{"formula": "Al2CdTiAs4", "sg": "I-4", "case": "(103) surface", "xc": "r2SCAN", "remark": "may be polar", "surface energy [J/m²]": 0.90}
{"formula": "NbMoAs2S4", "sg": "P21/c", "case": "(001) surface", "xc": "r2SCAN", "surface energy [J/m²]": 0.05}
{"formula": "D022 Pd3Ta", "sg": "I4/mmm", "case": "(111) surface", "xc": "r2SCAN", "surface energy [J/m²]": 2.24}
{"formula": "A15 IrMo3", "case": "(210) surface", "xc": "r2SCAN", "surface energy [J/m²]": 2.98}